First-principles data

Task: estimate the GGA-PBEsol result for the (001) surface of AgAuTe (C2/m) (11.1 Å film).
Answer: E$_{surf}$ 0.38 J/m^2